Computed values

The C–O complex (C_N–O_N) in wurtzite AlN (P6_3mc) (charge -1, spin 1/2, about Cs symmetry, nucleus: Al with 4 N at 1.89 to 1.93 Å, 2.94 Å from the atom with the most spin) was studied in PBEsol on HSE06 geometries (remark: this charge is never the stable one), where its quadrupole coupling eQVzz/h of ²⁷Al equals -2.56 MHz and its net spin on the atom (in its Voronoi cell) equals 0.046 electrons.

Mo on Al's site in α-Al2O3 (R-3c) (charge +2, spin 1/2, about C1 symmetry, nucleus: Al with 6 O at 1.80 to 2.06 Å, 2.89 Å from the atom with the most spin) was studied in r2SCAN on HSE06 geometries, where its quadrupole coupling eQVzz/h of ²⁷Al equals -3.13 MHz and its net spin on the atom (in its Voronoi cell) equals 0.005 electrons.